Task: estimate the transition-state theory on optB88-vdW//r²SCAN+rVV10 (no better than guessing on published processes) result for the initial uptake of tricarbonyl(trimethylenemethane)ruthenium with no inhibitor on bare Ru(0001) versus 4H-SiC(0001), with one OH on each top Si atom (precursor at 10 Pa) (remark: r2SCAN+rVV10 missed its lab check on sticking probabilities; first steps on ideal surfaces, not a film's selectivity; this approach missed its lab check on selectivity; uptake on Ru(0001) may be too high; uptake on hydroxylated SiC may be too high).
Answer: log10 of the uptake rate on Ru(0001) over that on hydroxylated SiC (150 °C) 18.7, log10 of the uptake rate on Ru(0001) over that on hydroxylated SiC (250 °C) 15.8 and log10 of the uptake rate on Ru(0001) over that on hydroxylated SiC (350 °C) 13.9